DFT results

Task: estimate the DFT-LDA result for a two-dimensional crystal of SnI$_{2}$ (fixed GeI$_{2}$ cell).
Answer: ionisation energy 5.6 eV

Task: estimate the RPBE result for a two-dimensional crystal of CrBr$_{3}$.
Answer: ionisation energy 6.2 eV

Q: What does GGA-PBEsol give for a sheet of GeSb2S4 (remark: doubtful)?
A: The ionisation energy is 5.0 eV.

Task: estimate the HSE06 hybrid DFT result for a sheet of WO2.
Answer: ionisation energy 6.9 eV

Q: What does GGA-PBE give for a two-dimensional crystal of Sn$_{2}$ZnO$_{3}$ (+4% equibiaxial in-plane strain)?
A: The ionisation energy is 5.0 eV.

Task: estimate the GGA-PBE result for a two-dimensional crystal of Cu$_{2}$MnBr$_{6}$.
Answer: ionisation energy 6.0 eV

Q: What does HSE06 hybrid DFT give for a sheet of PbCl2 (+3% biaxial strain in its plane)?
A: The ionisation energy is 7.9 eV.

Task: estimate the revPBE result for a two-dimensional crystal of GaSe.
Answer: ionisation energy 5.7 eV

Task: estimate the GGA-PBEsol result for a two-dimensional crystal of GeBi$_{2}$Te$_{4}$ (uniaxial strain ε$_{yy}$ = +1%, y in-plane and ⊥ shortest lattice vector) (remark: doubtful).
Answer: ionisation energy 4.7 eV

Q: What does r2SCAN+D3(BJ) give for a two-dimensional crystal of In$_{2}$Ga$_{4}$Se$_{3}$S$_{3}$ (remark: doubtful)?
A: The ionisation energy is 6.3 eV.

Q: What does DFT-LDA give for a sheet of SnSe (+2.25% biaxial strain in its plane)?
A: The ionisation energy is 4.9 eV.

Q: What does PBEsol+D3(BJ) give for a sheet of Bi2S3 (on the lattice of Bi2Se3)?
A: The ionisation energy is 6.4 eV.

Task: estimate the PBEsol+D3 result for a two-dimensional crystal of Bi$_{2}$Se$_{3}$.
Answer: ionisation energy 6.0 eV

Task: estimate the PBE+D3(BJ) result for a two-dimensional crystal of InGaO$_{2}$ (remark: doubtful).
Answer: ionisation energy 7.4 eV

Q: What does rev-vdW-DF2 give for a sheet of Ge2SeTe (+2% uniaxial strain in its plane, at right angles to a shortest lattice vector)?
A: The ionisation energy is 4.5 eV.

Q: What does HSE06@PBE give for a two-dimensional crystal of BiSbSe$_{3}$?
A: The ionisation energy is 5.7 eV.

Task: estimate the DFT-LDA result for a two-dimensional crystal of Cu$_{2}$WS$_{2}$Se$_{2}$ (+0.8% equibiaxial in-plane strain) (remark: doubtful).
Answer: ionisation energy 5.8 eV

Q: What does GGA-PBEsol give for a two-dimensional crystal of WTe$_{2}$ (uniaxial ε = -1.5% along the shortest lattice translation)?
A: The ionisation energy is 4.7 eV.

Q: What does GGA-PBE give for a two-dimensional crystal of SnS$_{2}$ (+1.5% equibiaxial in-plane strain)?
A: The ionisation energy is 6.9 eV.

Q: What does PBE+D3(BJ) give for a two-dimensional crystal of Bi$_{4}$S$_{3}$Te$_{3}$ (+1.6% equibiaxial in-plane strain)?
A: The ionisation energy is 5.6 eV.

Q: What does GGA-PBEsol give for a sheet of ZnAl2Se4?
A: The ionisation energy is 4.7 eV.

Task: estimate the HSE06 hybrid DFT result for a two-dimensional crystal of GeSb$_{2}$Se$_{4}$ (remark: doubtful).
Answer: ionisation energy 5.8 eV

Q: What does HSE06 hybrid DFT give for a two-dimensional crystal of Sn$_{2}$Ge$_{2}$P$_{2}$IBr (+0.75% equibiaxial in-plane strain) (remark: doubtful)?
A: The ionisation energy is 5.5 eV.

Q: What does PBEsol+D3 give for a two-dimensional crystal of BiCl$_{3}$ (+1.2% equibiaxial in-plane strain)?
A: The ionisation energy is 7.7 eV.